Computed values

| Compound | Space group | System | Functional | Result |
|---|---|---|---|---|
| trigonal CaCdZnS3 | P3m1, #156 | ε_biax = +2% in the (0001) plane, all other strains zero | PBE | average nearest-neighbor distance 2.512 Å; shortest Cd–X distance (X in the first shell) 2.576 Å; maximum distance from Cd to its first-shell neighbors 2.588 Å |
| Ag2CuSn | Pmm2 | +4.5% shear strain between [001] and [100] | PBEsol | average nearest-neighbor distance 2.782 Å; shortest Cu–X distance (X in the first shell) 2.748 Å; maximum distance from Cu to its first-shell neighbors 2.949 Å |
| WPtS2Se2 | - | sheet | PBEsol | average nearest-neighbor distance 2.440 Å; thickness t measured between outermost atomic centres 2.941 Å; lattice parameter a 3.403 Å; unit cell dimension b 6.349 Å; average distance from the W site to its 6 nearest neighbors 2.452 Å |
| trigonal BaCaSi4 | P-3m1, #164 | in the BaSrSi4 lattice | PBE | average nearest-neighbor distance 2.712 Å; average distance from the Ca site to its 6 nearest neighbors 3.104 Å |
| orthorhombic LiGaVS4 | Imma, #74 | ε_biax = +3% in the (100) plane, all other strains zero | PBEsol | average nearest-neighbor distance 2.405 Å; shortest S–X distance (X in the first shell) 2.386 Å; maximum distance from S to its first-shell neighbors 2.581 Å |
| ReSnS4 | - | atomically thin sheet | PBEsol | average nearest-neighbor distance 2.400 Å; thickness t measured between outermost atomic centres 2.840 Å; lattice parameter a 3.333 Å; unit cell dimension b 6.480 Å; average distance from the Re site to its 6 nearest neighbors 2.384 Å |
| orthorhombic SnSi7 | Amm2, #38 | ε_biax = +2% in the (001) plane, all other strains zero | r2SCAN | average nearest-neighbor distance 2.411 Å; shortest Sn–X distance (X in the first shell) 2.535 Å; maximum distance from Sn to its first-shell neighbors 2.567 Å |
| trigonal SnSSe | P3m1, #156 | in the ZrSSe lattice | PBE+D3(BJ) | average nearest-neighbor distance 2.622 Å; average distance from the Sn site to its 6 nearest neighbors 2.637 Å |
| hexagonal SrGa2 (strontium digallide) | P6/mmm, #191 | in the CaGa2 lattice | PBEsol | average nearest-neighbor distance 2.727 Å; average distance from the Sr site to its 12 nearest neighbors 3.182 Å |
| trigonal Ta2N3 | P-3m1, #164 | in the V2N3 lattice | PBEsol | average nearest-neighbor distance 1.728 Å; average distance from the Ta site to its 6 nearest neighbors 2.018 Å |
| tetragonal TaRu2Al | P4/mmm, #123 | [100] axis strained by +1.5%, remaining dimensions unchanged | PBE | average nearest-neighbor distance 2.686 Å; shortest Ru–X distance (X in the first shell) 2.678 Å; maximum distance from Ru to its first-shell neighbors 3.164 Å |
| Ta4WZr2C7 | Cm | on the lattice of Ta4WTi2C7 | r2SCAN | average nearest-neighbor distance 2.179 Å; average distance from the Zr site to its 6 nearest neighbors 2.255 Å |
| rhombohedral Zr3N2 | R-3c, #167 | ε_biax = -1.5% in the (10-10) plane, all other strains zero | r2SCAN | average nearest-neighbor distance 2.233 Å; shortest Zr–X distance (X in the first shell) 2.230 Å; maximum distance from Zr to its first-shell neighbors 2.293 Å |
| ZrCl4 | P2/c | +2.4% shear strain between [001] and [010] | PBE+D3(BJ) | average nearest-neighbor distance 2.392 Å; shortest Cl–X distance (X in the first shell) 2.322 Å; maximum distance from Cl to its first-shell neighbors 2.682 Å |
| rhombohedral LiMn4O8 | R-3m, #166 | [0001] axis strained by +2%, remaining dimensions unchanged | PBEsol | average nearest-neighbor distance 1.926 Å; shortest O–X distance (X in the first shell) 1.892 Å; maximum distance from O to its first-shell neighbors 1.927 Å |
| trigonal TaMoSTe3 | P3m1, #156 | [1-100], [0001] shear strain component = +1.5% | rev-vdW-DF2 | average nearest-neighbor distance 2.657 Å; shortest S–X distance (X in the first shell) 2.476 Å; maximum distance from S to its first-shell neighbors 2.483 Å |
| trigonal InGaSb2 | P3m1, #156 | ε_biax = -3% in the (10-10) plane, all other strains zero | PBEsol | average nearest-neighbor distance 2.640 Å; shortest Ga–X distance (X in the first shell) 2.598 Å; maximum distance from Ga to its first-shell neighbors 2.662 Å |
| WNbS3Te | P3m1 | +2.4% biaxial strain in the (0001) plane, other dimensions held | PBE+D3(BJ) | average nearest-neighbor distance 2.498 Å; shortest W–X distance (X in the first shell) 2.444 Å; maximum distance from W to its first-shell neighbors 2.445 Å |
| cubic CeTe (cerium monotelluride) | Fm-3m, #225 | ε_biax = +1.5% in the (001) plane, all other strains zero | PBEsol | average nearest-neighbor distance 3.116 Å; shortest Ce–X distance (X in the first shell) 3.116 Å; maximum distance from Ce to its first-shell neighbors 3.163 Å |
| TaNbC2 | P3m1 | on the lattice of TaNbN2 | LDA | average nearest-neighbor distance 2.027 Å; average distance from the C site to its 4 nearest neighbors 2.037 Å |
| GeCO4 | C2 | on the lattice of SiCO4 | PBE | average nearest-neighbor distance 1.476 Å; average distance from the Ge site to its 4 nearest neighbors 1.767 Å |
| cubic PbSrTi2O6 | Fm-3m, #225 | in the BaSrTi2O6 lattice | PBEsol | average nearest-neighbor distance 2.132 Å; average distance from the Pb site to its 12 nearest neighbors 2.784 Å |
| rhombohedral TiZr2Al | R-3m, #166 | [11-20] axis strained by +1.6%, remaining dimensions unchanged | PBE | average nearest-neighbor distance 2.940 Å; shortest Al–X distance (X in the first shell) 2.959 Å; maximum distance from Al to its first-shell neighbors 2.986 Å |
| GeAs2STe3 | Imm2 | on the lattice of GeSb2STe3 | PBE | average nearest-neighbor distance 2.555 Å; avg. 1NN shell distance (As site) 2.935 Å |
| orthorhombic AuNi2Sn | Ama2, #40 | in the AuCu2Sn lattice | PBEsol | average nearest-neighbor distance 2.633 Å; average distance from the Ni site to its 12 nearest neighbors 2.797 Å |
| monoclinic B3N2P | Cm, #8 | [010] axis strained by +2.4%, remaining dimensions unchanged | PBEsol | average nearest-neighbor distance 1.643 Å; shortest B–X distance (X in the first shell) 1.541 Å; maximum distance from B to its first-shell neighbors 1.696 Å |
| orthorhombic Zr2CoAg | Amm2, #38 | ε_biax = -1.5% in the (010) plane, all other strains zero | PBE | average nearest-neighbor distance 2.629 Å; shortest Ag–X distance (X in the first shell) 2.755 Å; maximum distance from Ag to its first-shell neighbors 3.325 Å |
| rock-salt tin monoarsenide | - | [110], [001] shear strain component = +3.6% | PBEsol | average nearest-neighbor distance 2.859 Å; shortest As–X distance (X in the first shell) 2.859 Å; maximum distance from As to its first-shell neighbors 2.859 Å |
| rhombohedral ScLuAl2O6 | R3, #146 | in the ScGaAl2O6 lattice | PBE | average nearest-neighbor distance 1.900 Å; average distance from the Lu site to its 6 nearest neighbors 2.185 Å |
| trigonal SiSSe | P3m1, #156 | [1-100], [0001] shear strain component = +1.5% | PBE+D3(BJ) | average nearest-neighbor distance 2.371 Å; shortest Se–X distance (X in the first shell) 2.428 Å; maximum distance from Se to its first-shell neighbors 2.431 Å |
| double perovskite tricalcium tungstate | - | ε_biax = +1.6% in the (001) plane, all other strains zero | PBE | average nearest-neighbor distance 2.074 Å; shortest O–X distance (X in the first shell) 1.945 Å; maximum distance from O to its first-shell neighbors 1.965 Å |
| InAl3Sb4 | R3m | on the lattice of InGa3Sb4 | LDA | average nearest-neighbor distance 2.642 Å; average distance from the Al site to its 4 nearest neighbors 2.643 Å |